Calculated properties

HISS gives Ge4 Hf2 Ni4 Si1 (Immm) a density of electronic states g(E) within roughly 0.4 eV on either side of the Fermi level of 0.282 states/eV per atom. GGA-PBEsol predicts that Al6 Co2 Ir3 Ni1 (Pm) (on the lattice of Co2Cu3NiAl6) has a density of electronic states g(E) within roughly 0.4 eV on either side of the Fermi level of 0.375 states/eV per atom, a spin polarisation near the Fermi level of 7.58 % and a maximum site-projected spin moment of 0.361 μB. LDA gives Ru3 Zn1 Zr8 (P4/mmm) a density of electronic states g(E) within roughly 0.4 eV on either side of the Fermi level of 0.864 states/eV per atom. rVV10 predicts that Nb1 Se5 Te3 W3 (P3m1) (-3% uniaxial strain along [0001]) has a density of electronic states g(E) within roughly 0.4 eV on either side of the Fermi level of 0.271 states/eV per atom, a strain energy of 4.144 meV atom⁻¹ and a uniaxial stress (tension positive) of -2.041 GPa. r²SCAN predicts that Hg4Sn4S2Te5Se (P2/m) has a density of electronic states g(E) within roughly 0.4 eV on either side of the Fermi level of 0.334 states/eV per atom. GGA-PBEsol predicts that C1 Ge1 Si6 Sn4 (P1) (-1% biaxial strain in the (010) plane) has a density of electronic states g(E) within roughly 0.4 eV on either side of the Fermi level of 0.111 states/eV per atom, a strain energy of 2.320 meV atom⁻¹ and a ⟨σ_∥⟩ (tension positive) of -1.654 GPa. GGA-PBEsol gives C14 TaCo₂ (P6₃/mmc) (+1% biaxial strain in the (0001) plane) a density of electronic states g(E) within roughly 0.4 eV on either side of the Fermi level of 1.448 states/eV per atom, a strain energy of 3.952 meV atom⁻¹ and a ⟨σ_∥⟩ (tension positive) of 5.076 GPa. r²SCAN gives Ba1 O3 Ta1 (P6₃/mmc) a density of electronic states g(E) within roughly 0.4 eV on either side of the Fermi level of 0.193 states/eV per atom. vdW-DF3-opt2 predicts that Nb6MoPd (Pmmm) has a density of electronic states g(E) within roughly 0.4 eV on either side of the Fermi level of 0.868 states/eV per atom. GGA-PBEsol predicts that Bi2 Hg1 Sn1 (Fm3̄m) has a density of electronic states g(E) within roughly 0.4 eV on either side of the Fermi level of 0.550 states/eV per atom. r²SCAN+rVV10 predicts that YNi7Al4 (Pm) has a density of electronic states g(E) within roughly 0.4 eV on either side of the Fermi level of 0.460 states/eV per atom. rVV10 gives Al2 As3 In4 N3 (Amm2) a density of electronic states g(E) within roughly 0.4 eV on either side of the Fermi level of 0.218 states/eV per atom. GGA-PBEsol gives Al1 C2 Nb2 Ti1 (P6₃/mmc) (+3.38% shear strain between [1-100] and [0001]) a density of electronic states g(E) within roughly 0.4 eV on either side of the Fermi level of 0.302 states/eV per atom, a strain energy of 7.269 meV atom⁻¹ and a τ_shear of 5.354 GPa. GGA-PBEsol gives Ti8SnGeN4O2 (Imm2) (-1.2% biaxial strain in the (001) plane) a density of electronic states g(E) within roughly 0.4 eV on either side of the Fermi level of 0.491 states/eV per atom, a strain energy of 4.044 meV atom⁻¹ and a ⟨σ_∥⟩ (tension positive) of -4.844 GPa. HSE gives Au2 In3 Zn1 (Pn3̄m) (on the lattice of Au2Al3Zn) (remark: doubtful) a density of electronic states g(E) within roughly 0.4 eV on either side of the Fermi level of 0.296 states/eV per atom. r²SCAN gives ordered PbGe₀.₂₅Si₁.₇₅ (P3m1) (at 4 GPa) (remark: doubtful: the cell's symmetry or starting geometry may have kept it from a lower structure) a density of electronic states g(E) within roughly 0.4 eV on either side of the Fermi level of 0.395 states/eV per atom.